| formula | symmetry | system | method | remark | result |
|---|---|---|---|---|---|
| B3 BeTe | - | - | r²SCAN | - | volume per atom 22.7 Å^3/atom |
| BaSrAl2Ga2O8 | P-3, no. 147 | - | PBEsol | doubtful: the cell and its end members may not have kept one structure | formation energy referenced to the P-31m phases of BaSrAl4O8 and BaSrGa4O8 0.619 meV/atom |
| Na2InAlSe4 | I-4, no. 82 | - | rSCAN | doubtful: it includes the strain energy of another functional's geometry | formation enthalpy -1.11 eV atom⁻¹ |
| TaCo2P2 | P-3m1, no. 164 | - | PBEsol | without LO-TO splitting | ω_max(Γ) 448 1/cm |
| CdZn5STe5 | Cm, no. 8 | - | r²SCAN | - | hole effective mass (harmonic mean over directions) 0.298 m_e; largest normal-mode wavenumber at the simulation cell's Brillouin-zone center 288.6 1/cm |
| ScPdNi4 | F-43m, no. 216 | uniaxial strain ∥ [110]: +1.5% | r²SCAN | - | lowest q = 0 optical phonon frequency ν_opt (minus sign if imaginary) 123.0 1/cm |
| TaTi3Mo4 | Pmmm, no. 47 | - | r²SCAN+SOC | - | formation enthalpy -0.06 eV atom⁻¹ |
| SrZrAs2O8 | C2/m, no. 12 | 4 GPa | revPBE0 | - | calculated minimum direct band gap 6.359 eV |